| formula | space group | case | method | remark | result |
|---|---|---|---|---|---|
| Ag7Pb | Fm-3m, No. 225 | - | N12-SX | doubtful: the k-mesh, or the interpolation on it, may be too coarse | near-Fermi-level density of states (DOS, window half-width ≈ 0.2 eV) 0.325 states/eV per atom |
| Nb3Pd2 | I4/mmm, No. 139 | - | HSE06 hybrid DFT | - | near-Fermi-level density of states (DOS, window half-width ≈ 0.2 eV) 0.620 states/eV per atom |
| Y5ScFe2O2 | Amm2 | - | HSE06 hybrid DFT | doubtful: the cell isn't fully relaxed | near-Fermi-level density of states (DOS, window half-width ≈ 0.2 eV) 0.478 states/eV per atom; spin polarisation near the Fermi level 23.86 %; largest local spin magnetic moment μ_spin 3.283 Bohr magnetons |
| Nb5Cr | Cmmm, No. 65 | +2% biaxial strain in (001), no Poisson relaxation | DFT (PBEsol) | - | near-Fermi-level density of states (DOS, window half-width ≈ 0.2 eV) 1.329 states/eV per atom; strain energy per atom 15.52 meV/atom; average in-plane stress (tensile positive) 7.688 GPa |
| Pd6Mg2B | Fm-3m, No. 225 | - | SCAN | - | near-Fermi-level density of states (DOS, window half-width ≈ 0.2 eV) 0.325 states/eV per atom |
| HfZrSeTe5 | Pm, No. 6 | - | r2SCAN+rVV10 | - | near-Fermi-level density of states (DOS, window half-width ≈ 0.2 eV) 0.230 states/eV per atom |
| La4RhAg3 | Pmm2, No. 25 | (100) plane strained biaxially by -2.25% | mBEEF | - | near-Fermi-level density of states (DOS, window half-width ≈ 0.2 eV) 0.815 states/eV per atom |
| EuMg5 | Cmmm, No. 65 | - | HSE12s | not the ground state | near-Fermi-level density of states (DOS, window half-width ≈ 0.2 eV) 0.399 states/eV per atom; spin polarisation near the Fermi level 0.96 %; largest local spin magnetic moment μ_spin 7.076 Bohr magnetons; ΔE relative to P6/mmm 54.25 meV/atom |